| Formula | Space group | System | Method | Remark | E_form [eV] |
|---|---|---|---|---|---|
| Sr2Au2Ge3 | P21/m | neutral Au interstitial, 28-atom cell, from the pure elements | PBEsol | - | 0.97 |
| Na2Ga2SSe3 | C2 | neutral Ga vacancy, 48-atom cell, from the pure elements | PBEsol+D3 | doubtful: it includes the strain energy of another functional's geometry | 3.67 |
| Ga4N3As | Pmn21 | neutral Ga-site vacancy (site 2 of 4), 32-atom supercell, elemental reference states | r2SCAN | - | 4.60 |
| TiCoPtAl | I-4m2 | neutral Pt-site vacancy, 32-atom supercell, elemental reference states | AM05 | doubtful: it includes the strain energy of another functional's geometry | 2.92 |
| Ag7Al | P4/mmm | neutral Ag-site vacancy (site 3 of 4), 32-atom simulation cell, Ag-rich chemical potentials | PBEsol | - | 0.96 |
| TeSe2 | C2 | neutral interstitial Li atom, 24-atom simulation cell, Te-rich chemical potentials | rVV10 | - | -0.63 |
| SrAg2InGa | Imm2 | neutral Ag on the In site, 25-atom supercell, elemental reference states | WC | doubtful: it includes the strain energy of another functional's geometry | 0.57 |
| RuCu2O5 | C2/m | neutral Cu vacancy (5-fold site), 32-atom cell, from the pure elements | vdW-DF-cx | doubtful: it includes the strain energy of another functional's geometry | 1.37 |